{"compound": "a regular Si-N bond near the interface of nitrided SiO2 on the polar faces of 4H-SiC", "system": "0.3 Å into the amorphous SiO2 from interface 1, the Si face, (0001), of 4H-SiC against nitrided SiO2, total charge 0, reaction: Si-N + NH3 → Si-NH2 + H-N", "method": "r2SCAN", "remark": "one path at one site in one model; more than one step, with one saddle converged; not checked against measurements", "energy of the transition state with respect to the neutral site plus free NH3 [eV]": 3.14}
{"compound": "an O vacancy near the interface of GeO2 on Ge(001)", "system": "0.6 Å into the amorphous GeO2 from interface 1, total charge 0, reaction: among the atoms of Ge-Ge + NH3, a step that breaks N-H and forms Ge-H", "method": "RPBE", "remark": "one path at one site in one model; a more direct path may be much lower; an end point may not be fully relaxed; not checked against measurements", "energy of the transition state with respect to the neutral site plus free NH3 [eV]": 0.68}
{"compound": "a regular Si-Si bond near the interface of SiO2 on Si0.5Ge0.5(001) strained to Si", "system": "1.6 Å into the Si0.5Ge0.5 from interface 1, total charge 0, reaction: Si-Si + NH3 → Si-NH2 + H-Si", "method": "HSE06", "remark": "one path at one site in one model; the bonds that change differ from those named; an end point may not be fully relaxed; not checked against measurements", "energy of the transition state with respect to the neutral site plus free NH3 [eV]": 3.04, "final-state energy relative to the isolated neutral site and gas-phase NH3 [eV]": 1.35}
{"compound": "an O vacancy near the interface of SiO2 on Si(001) (model 3)", "system": "0.9 Å into the Si from interface 1, total charge 0, reaction: among the atoms of Si-Si + NH3, a step that breaks N-H and forms Si-H", "method": "r2SCAN", "remark": "one path at one site in one model; a more direct path may be much lower; not checked against measurements", "energy of the transition state with respect to the neutral site plus free NH3 [eV]": 0.13}